Simulation summary

DFT-r2SCAN gives a neutral missing C atom (site 2 of 2) in trigonal Nb<sub>4</sub>CP<sub>3</sub> (P3m1, No. 156) (48 atoms per supercell) a density of states within about 0.4 eV of the Fermi energy of 0.505 states/eV per atom. AM05 predicts that the (110) surface of PtF4 (Fdd2) (6.8 Å film) has an ionization potential of 8.10 eV. DFT-PBEsol gives a neutral In-on-As antisite (next to 1 Al and 3 In) in rhombohedral In<sub>2</sub>Ga<sub>2</sub>AlAs<sub>5</sub> (R3m, No. 160) (40 atoms per supercell) (remark: doubtful) a total spin moment per cell of 0.171 μB and a maximum local spin moment of 0.012 μB. DFT-r2SCAN predicts that orthorhombic ordered ThSi<sub>0.5</sub>Ge<sub>0.5</sub> (Pmc2<sub>1</sub>, No. 26) has a formation energy from the elements of -0.76 eV atom⁻¹.